First-principles data

When the recoil ejection of F from the surface of initially bare TiN(100), then modified (added F: 22.4 per nm²) (kick along the outward normal to the F atom, which has 1 F-Ti bond to the surface and is outermost, 0.71 nm² cell at 0 K) is calculated with r2SCAN molecular dynamics (remark: not checked against measurements), the estimated final outward KE of ejected F following a recoil of 5.929 eV is 0.17 eV and the estimated final outward KE of ejected F following a recoil of 7.745 eV is 2.15 eV. When the recoil ejection of F from the surface of F-modified W(110) (4.7 F nm⁻² added to the bare surface) (PKA: outermost F with 2 F–W bonds to the surface, direction: outward normal, cell: 0.85 nm², temperature: 0 K) is calculated with r2SCAN molecular dynamics (remark: not checked against measurements; may be off, as the trajectory didn't conserve energy well), the estimated final outward KE of ejected F following a recoil of 5.708 eV is 0.19 eV. When the recoil ejection of F from the surface of Si(100)-(2×1):F with one F per dimer Si atom (kick 50° from the outward normal at a random open azimuth to the F atom, which has 1 F-Si bond to the surface and is outermost, 1.18 nm² cell at 0 K) is calculated with r2SCAN molecular dynamics (remark: not checked against measurements), the estimated final outward KE of ejected F following a recoil of 9.212 eV is 0.26 eV, the estimated final outward KE of ejected F following a recoil of 10.39 eV is 0.74 eV and the estimated final outward KE of ejected F following a recoil of 12.92 eV is 1.74 eV. We ran r2SCAN molecular dynamics on the recoil ejection of F from the surface of F-modified Cu(111) (4.6 F nm⁻² added to the bare surface) (PKA: outermost F with 3 F–Cu bonds to the surface, direction: outward normal, cell: 0.66 nm², temperature: 0 K) (remark: not checked against measurements) and found that its estimated final outward KE of ejected F following a recoil of 5.931 eV is 1.83 eV.